Computed values

Compound & Space group & Case & Method & Remark & Highest optical phonon frequency at Γ [cm^-1] \\
\hline
orthorhombic AgC$_2$N$_3$ & Pnma & uniaxial ε_[001] = -3%, ε$_⊥$ = 0 & DFT-r2SCAN & without LO-TO splitting & 2352 \\
tetragonal FeLaMnSi$_2$ & I$\bar{4}$m2 & - & DFT-HSE06 & doubtful; without LO-TO splitting & 348 \\
tetragonal CuInMgS$_4$Zn & I$\bar{4}$ & +4.5% [001]/[110] shear strain & DFT-r2SCAN & without LO-TO splitting & 355 \\
rhombohedral H$_6$RhSc & R$\bar{3}$m & - & DFT-PBEsol & without LO-TO splitting & 1993 \\
trigonal BiLaO$_6$Zr & P312 & constrained to the LaZrSbO$_6$ lattice & DFT-r2SCAN & without LO-TO splitting & 659 \\
Cs3NaAuI2Cl & Pm & - & DFT-PBEsol & without LO-TO splitting & 143 \\
TiGe2 & I4/mmm & - & SOGGA11 & without LO-TO splitting & 181 \\
monoclinic O$_6$Sb$_2$Sn & C2/c & - & DFT-r2SCAN & doubtful: differences from other cells or methods may come from unequal k-meshes, smearings or other settings; without LO-TO splitting & 817 \\
Ta2CrTiMn2 & C2/m & on the lattice of Ta2CrMn2Co & DFT-r2SCAN & without LO-TO splitting & 468 \\
Ca2Zn3SSe4 & R3m & - & DFT-r2SCAN & without LO-TO splitting & 324 \\
trigonal CdCl$_6$KSb & P312 & - & optPBE-vdW & without LO-TO splitting & 240 \\
trigonal Cd$_2$OTe & P3m1 & pressurized to 1 GPa & PET-MAD-S 1.6 (machine-learned potential) & without LO-TO splitting & 437 \\